Calculated properties

We ran optB86b-vdW on r2SCAN geometries on Au diffusion via vacancies in Al1 Ni1 (space group Pm3̄m, no. 221) (substitutional on the Al site, paired with V_Al) (remark: not checked against measurements) and found that its impurity–vacancy binding energy (positive if attractive) is 0.30 eV.
We ran transition-state theory on HSE06-D3(BJ)//r2SCAN+rVV10 on HfCl4 adsorbed on a full inhibitor layer of HCOOH (bound by HCOOH + OH* → CHO2* + H2O; 6.7 per nm²), less one molecule per cell, on a-HfO₂ with a surface OH coverage of 6.7 per nm² (surface cell area 1.19 nm², p = 10 Pa) (remark: not checked against measurements; one patch of a glass that a learned potential made; with estimated vibrations) and found that its log10 of the fractional coverage of physisorbed or chemisorbed intact molecules in equilibrium with the gas at 250 °C, not counting reactions is -1.0.
We ran PBE0-D3(BJ)//ωB97X-D3(BJ) on the BH(PH₃) + H channel of gas-phase BH₂(PH₃) dissociation (remark: not checked against measurements) and found that its bond dissociation energy at 0 K is 4.05 eV.
We ran DFT-PBEsol on Sr₂TiO₄:La,Al (RP structure, 1 La_Sr and 1 Al_Ti per 4 f.u.) (lowest arrangement found, stress-free, space group Pmm2, the ideal Ruddlesden-Popper cell's axes a ≤ b, single domain at 0 K and fixed strain) (remark: the same calculation in r2SCAN+rVV10 missed its lab check) and found that its effective dielectric constant along the b axis over a ±1 MV/cm field range is 61.4, its P_ind along b at 1 MV/cm is 5.35 μC cm⁻² and its energy stored per unit volume in a 1 MV/cm field parallel to b is 2.41 J/cm³.
We ran transition-state theory with Eckart tunneling on PBE0-D3(BJ)//ωB97X-D3(BJ) on the gas-phase oxidative addition RhCl(PF3)2 + Si2H6 → Rh(SiH3)2Cl(PF3)2 (remark: the same calculation in ωB97M-V missed its lab check on rates; in ωB97M-V at 300 °C it's limited by collisions, so only an upper bound; overstated, as the saddle lies below the reactants; may be far slower at low pressure) and found that its log₁₀ of the rate coefficient in cm³ molecule⁻¹ s⁻¹ at 100 °C in the high-pressure limit is -9.5, its log₁₀ of the rate coefficient in cm³ molecule⁻¹ s⁻¹ at 200 °C in the high-pressure limit is -9.5, its log₁₀ of the rate coefficient in cm³ molecule⁻¹ s⁻¹ at 300 °C in the high-pressure limit is -9.4 and its log₁₀ of the rate coefficient in cm³ molecule⁻¹ s⁻¹ at 400 °C in the high-pressure limit is -9.4.
When the dissociation of adsorbed MoO₂Cl₂ into adsorbed MoO₂Cl and Cl on O-precovered Mo(110) (10.7 O atoms per nm²) (surface cell area 1.12 nm²) is calculated with rev-vdW-DF2 (remark: this method missed its lab check on clean surfaces' barriers; the layer rearranges into a higher form than its reference, and a lower one may exist; an adsorbed state may be short-lived; it may split as it lands; the layer has a lower arrangement that the search missed; the barrier may be far too high, as the path may not begin at the reactant's lowest pose; no saddle was found on the path), the energy of the highest point on the proposed path relative to the adsorbed reactant is 0.83 eV.
We ran DD-RSH-CAM on B on Y's site in YAG (Y3Al5O12) (space group Ia-3d) and found that its most positive thermodynamically stable charge state is 4 e.
We ran ωB97X-D3(BJ) on gaseous VBr2⁺ (triplet, cation of: vanadium dibromide) and found that its zero point energy (ZPE) is 0.055 eV.
When the gas-phase reaction TiF2 → TiF + F is calculated with r2SCAN-D4//PBE0-D3(BJ), the BDE at 298 K is 623.1 kJ/mol.
When an O atom (bonded to 2 In and 1 Ga; 1.97 Å from the defect) at interstitial H (charge -1; as a hydroxyl; nearest metals In at 2.7 Å, In at 2.7 Å, Ga at 2.9 Å, In at 3.0 Å and In at 3.0 Å) in amorphous indium-gallium oxide (1:1 In:Ga) is calculated with DFT-r2SCAN (remark: such values missed their lab check; a learned potential made the glass; metals trap two of the electrons, and in HSE06 such forms are almost never as stable as charge +1), the oxygen-17 quadrupolar coupling C_Q is -3.84 MHz and the ηQ is 0.83.
We ran HSE06 on r2SCAN geometries on a Ga atom (bonded to 4 O at 1.84 to 1.89 Å) in non-crystalline In–Ga–Zn oxide with [In]:[Ga]:[Zn] = 2:2:1 (quenched, defect-free, sample ID 6) (remark: such values missed their lab check; a learned potential made the glass) and found that its ⁷¹Ga quadrupolar coupling constant C_Q is 16.9 MHz.
When gaseous ZnMe(tBu) (name: (tert-butyl)(methyl)zinc) is calculated with ωB97M-V without VV10//ωB97X-D3(BJ), the μ is 0.14 D.